First-principles data

Calculations on monoclinic In2AlGaN3As [No. 8] with DFT-PBEsol yield a mean density of states in a window of roughly ±0.2 eV centred on EF of 0.122 states/eV per atom.